Calculated properties

As measured, unstrained PtS (tetragonal, B17, P42/mmc) has an optical gap of 0.8 eV (polycrystal). When platinum(II) sulfide (P42/m) (+1.5% shear strain between [100] and [001]) is calculated with MS-PBEl, the calculated E_gap is 0.32 eV. When Mo3Nb2Se10 (Cm) (-1.2% biaxial strain in the (001) plane) is calculated with rVV10, the cell volume per atom is 21.4 Å^3/atom.